Calculated properties

* solid Gd(C9H19N2)(C5Me5)2 (C9H19N2 has SMILES CCC(=NC(C)C)[N-]C(C)C), hypothetical molecular crystal isostructural with its yttrium counterpart, space group P21/c, 4 formula units per primitive cell: rev-vdW-DF2 mean Gd-N bond length 2.383 Å, mean Gd-C bond length 2.715 Å, shortest intermolecular C-H contact 2.43 Å, shortest intermolecular H-H contact 2.25 Å, shortest intermolecular C-C contact 3.40 Å